Formula	Symmetry	System	Functional	Result
HgCd3As2Br2	P2/m	-	r²SCAN+rVV10	volume 28 Å³/atom
Zn2GeP2Se	I-4m2	temperature: 300	Boltzmann equation in PET-MAD, on a structure that the potential relaxed and DFT didn't	mean lattice thermal conductivity at 300 K by the Boltzmann equation in a learned potential 23.03 W/(m K); lattice thermal conductivity in its best direction at 300 K by the Boltzmann equation in a learned potential 26.36 W/(m K); lattice thermal conductivity in its worst direction at 300 K by the Boltzmann equation in a learned potential 16.37 W/(m K); ratio of the best direction's lattice thermal conductivity to the worst's at 300 K by the Boltzmann equation in a learned potential 1.61; mean lattice thermal conductivity with one isotope of each element at 300 K by the Boltzmann equation in a learned potential 25.16 W/(m K); mean width of the phonons, as a share of their frequency, at 300 K by the Boltzmann equation in a learned potential 0.76 %
AgP3Se6	C2	-	Boltzmann transport at a constant relaxation time (r²SCAN's bands fitted to HSE06's, with spin-orbit coupling)	peak power factor with electrons at 600 K for 10 fs 19.2 μW/(cm K²); peak power factor with electrons at 600 K for 10 fs along the best axis 26.0 μW/(cm K²); peak power factor with holes at 600 K for 10 fs 11.7 μW/(cm K²); peak power factor with holes at 600 K for 10 fs along the best axis 17.1 μW/(cm K²); conductivity mass with 10²¹ electrons per cm³ at 600 K 1.08 mₑ; Seebeck coefficient with 10²¹ electrons per cm³ at 600 K from the bands alone -81 μV/K
RuIrSi	Pnma	-	HSE	volume 13 Å³/atom
BeSiB2S6	C2, monoclinic	-	r²SCAN+rVV10	magnetic moment 0.0 μB/atom
Zn5As2S10	C2	-	r²SCAN	volume 22 Å³/atom
Ba3Sc2IrO9	P-3m1, trigonal	-	HSE	magnetic moment 0.0 μB/atom
Cs8HgIn10	P4/nnc, tetragonal	-	r²SCAN	bulk modulus 11 GPa